Simulation summary

When a Mg-on-C substitution (MgC) in 4H-silicon carbide (4H structure, Mg displaced from the quasi-cubic C site on relaxation, defect charge +2, 2 unpaired spins) is calculated with HSE06 (partly with r2SCAN force constants) + T-matrix (remark: not checked against measurements; the defect's scattering is probably a little low; a charged defect's resonance can depend on the cell's size; leaves out scattering by the defect's spin or reorientation; from a small supercell, whose images affect the defect strongly), the first (lowest) phonon-scattering resonance frequency, from phase shifts, whether sharp or broad is 3.4 THz.